HSE06 predicts that CaZnGa4O8 [F-43m] (remark: doubtful: it includes the strain energy of another functional's geometry) has an alloy formation enthalpy from the Fd-3m parent compounds ZnGa2O4 and CaGa2O4 of 14.98 meV/atom.